Computed values

According to optB86b-vdW on r2SCAN geometries, the Co_Al defect in NbAl3 in #139 (lowest-energy inequivalent site) (remark: not checked against measurements) has a solution energy of Co relative to bulk Co and bulk Al of 1.13 eV.
At the DFT (r2SCAN) level, migration of the Cl interstitial in Ni3Si in #221 (highest saddle point for 3D diffusion, Cl coordinated by 4 Ni and 1 Si, host Ni displaced from lattice sites) (remark: rough, from a coarse k-mesh) shows a defect relaxation volume of 26.1 Å^3.
At the RPBE-D3//r2SCAN+rVV10 level, ZnEt2 adsorbed on bare Ge(111), with adatoms and rest atoms (2×2) (non-dissociative adsorption, θ = 0.60 nm⁻²) (remark: the same calculation in r2SCAN+rVV10 missed its lab check; at best metastable, as a reacted form is lower in r2SCAN+rVV10) shows an adsorption energy (negative if bound) of -0.58 eV.
According to DFT (r2SCAN), an Au_Si-Ga_Si pair in diamond cubic Si (charge-state-specific ground-state geometry) (remark: the spin is unsure) has a (+/0) charge transition level above the VBM of 0.09 eV, a pressure coefficient of the (+1/0) transition level relative to the valence band maximum of 1 meV/GPa and a d[E_C − ε(+1/0)]/dP of -19 meV/GPa.
At the r2SCAN on r2SCAN+rVV10 geometries level, an O atom (in C5HF6O2; bonded to C, and to Y of the surface) of reacted hexafluoroacetylacetone (enol) (split into C5HF6O2 (on Y) and H (on O)) on bare bixbyite Y2O3(111) (coverage 0.52 per nm²) (remark: other products may be lower; less sure, as electrons probably drifted into a level that the hole pulls down) shows a QTAIM charge of O in the presence of the core hole, including the hole's charge of -0.74 e and a change in adsorbate Bader electron population from the ground state to the core-hole state (overestimates electron transfer) of 0.26.
According to CCSD(T)//ωB97X-D3(BJ), gaseous SiCl2(NEt2) (name: dichloro(diethylamido)silicon) (remark: not checked against measurements) has a vertical ionisation energy (VIE) of 7.52 eV, an adiabatic ionisation energy of 6.47 eV, an EA_vert of 1.16 eV, an electron affinity E(optimized neutral) − E(optimized anion) of 2.30 eV and a vertical detachment energy (VDE) of the anion of 3.30 eV.
According to hybrid DFT (HSE06), Nb on Zr's site next to interstitial F in monoclinic ZrO2 in P21/c (charge +1, spin 1/2, about C1 symmetry, nucleus: Zr with 7 O at 2.07 to 2.29 Å and 1 F at 2.25 Å, 2.22 Å from the atom with the most spin) (remark: a lower, rearranged state exists; the isotropic part lacks core polarization) has a b(⁹¹Zr) (axial hf coupling, A∥ = a + 2b) of -1.46 MHz.
According to DFT (r2SCAN), a Zn atom (bonded to 4 O; to 3 O without the defect; 2.88 Å from the defect) at an O vacancy holding one H (charge -1; as H on metal; the missing O was bonded to 1 In and 3 Zn; nearest metals Zn at 1.7 Å, Zn at 1.9 Å, In at 2.1 Å, Zn at 2.6 Å and Zn at 2.9 Å) in amorphous ternary oxide containing indium and zinc in a mole ratio of 1 to 5 (remark: such values missed their lab check; a learned potential made the glass; it may ionize in a larger cell; metals trap two of the electrons, and in HSE06 such forms are almost never as stable as charge +1) has a QCC C_Q for Zn-67 of 14.1 MHz and an EFG asymmetry parameter η of 0.64.
According to HSE06-D3(BJ)//r2SCAN+rVV10 with a CCSD(T) cluster correction, the etch step (*O)3SiCl + HCl(g) + H2O(g) → (*O)2SiCl2 + *OH + H2O(g) (HCl breaking the Si-O back bond, with H2O as the proton's relay) on α-cristobalite SiO2(101) slab terminated by 4.9 single Si–OH groups per nm² of surface (lateral cell size: 1.63 nm²) (remark: r2SCAN+rVV10 missed its lab check on barriers; a better way to the gas may need less; a higher saddle may lie on the way; a lower path may exist; a proton is already shared or passed in the adsorbed state) has an effective activation energy E_a,eff (largest rise from any state to any subsequent state, desorption included) of 2.31 eV.
At the TASK on r2SCAN+rVV10 geometries level, a shorted capacitor of monoclinic (P21/c) Hf0.5Zr0.5O2 (001) between O-ended RuO2(100) electrodes (8 cation planes thick, ordered alloy, clamped to the polar phase's lattice, twofold axis a along the polar phase's long axis, rutile RuO2 strained to fit the film, abrupt single-domain model) (remark: not checked against measurements) shows an out-of-plane electric field strength in the film of 0.0 MV/cm.
According to DFT (r2SCAN), an Al_Ga-Sc_Ga pair in wurtzite GaN in #186 (defect charge of 0) (remark: such values missed their lab check, which had only other elements) has an average change in gallium 2p binding energy from its perfect-crystal value for 2 atoms 2.8 Å from the defect center (initial-state approximation) of 0.02 eV, a Ga 2p E_B(defective) − E_B(pristine) in the initial-state picture for an atom 3.9 Å from the defect centre of 0.09 eV, an average change in gallium 2p binding energy from its perfect-crystal value for 2 atoms 4.2 Å from the defect center (initial-state approximation) of 0.02 eV and an average change in gallium 2p binding energy from its perfect-crystal value for 2 atoms 4.5 Å from the defect center (initial-state approximation) of 0.01 eV.
At the PBEsol on HSE06 geometries level, the Ti_Al defect in wurtzite AlN in #186 (charge -1, spin 1, about C3v symmetry, nucleus: Al with 4 N at 1.85 to 1.92 Å, 2.93 Å from the atom with the most spin, mean of 3 alike) (remark: the sign means little, as η is near 1) shows a ²⁷Al quadrupolar coupling constant of -1.38 MHz.
According to ωB97M-V/C-PCM//B3LYP-D4 with no outer waters, the aqueous half-reaction [TiF3(OH)(H2O)2] + H⁺ + e⁻ ⇌ [TiF3(H2O)3] (remark: the same calculation in ωB97M-V/SMD missed its lab check) has an E⁰ vs. standard hydrogen electrode of -0.11 V.
At the r2SCAN+rVV10 level, the reaction O-InMe2* + O3 → O-InMe(CH2-OOOH)* (oxidant's insertion; following O-H* + InMe3 → O-InMe2* + CH4; the grafted In is bonded to one O and one OH of the surface) on OH-covered bixbyite In2O3(111), bridging OH site density 3.4 per nm² (1.78 nm² simulation cell) shows a d(C–O) at the TS (bond formed) of 3.38 Å, a d(H–O) at the TS (bond formed) of 1.18 Å, a d(C–H) at the TS (bond cleaved) of 1.36 Å and a lower bound on the imaginary frequency of the transition state of 921 cm⁻¹.
According to HSE06 ΔSCF, an O atom (bonded to 2 Si at 1.60 to 1.70 Å with an angle of 132°; 3.4 Å from the defect's centre; 1.7 Å into the Si0.5Ge0.5 from the interface) at interstitial H (charge -1; 3.3 Å into the Si0.5Ge0.5 from the interface) in a stack of SiO2 on the (001) surface of Si0.5Ge0.5 constrained in plane to the silicon lattice (remark: atoms' shifts narrowly missed their lab check; one small model of the interface; the alloy is an ordered stand-in; includes this model's interface dipole) has an oxygen 1s binding energy minus its average over the interior of the amorphous SiO2 lacking the defect of -2.73 eV.
At the DFT (r2SCAN) level, a Ga atom (with a share of the trapped electrons; neighbours O at 1.85, 1.88 and 1.95 Å; nearest metal In at 2.96 Å; 3.04 Å from the defect) at interstitial H (charge -1; as a hydroxyl; nearest metals Ga at 2.3 Å, In at 2.6 Å, In at 2.8 Å, Ga at 3.0 Å and In at 3.3 Å) in amorphous ternary oxide containing indium and gallium in a mole ratio of 3 to 1 (remark: such values missed their lab check; a learned potential made the glass; the structure isn't a minimum in HSE06; it may ionize in a larger cell; metals trap two of the electrons, and in HSE06 such forms are almost never as stable as charge +1; includes a lasting rearrangement of the glass) shows a ⁷¹Ga C_Q of 15.1 MHz and an EFG asymmetry parameter η of 0.65.